DFT results

formula & symmetry & method & contact contribution to the magnetic hyperfine field at the Fe site [T] \\
\hline
K$_2$FeO$_4$ & Pnma & r²SCAN, contact part & 7.0 \\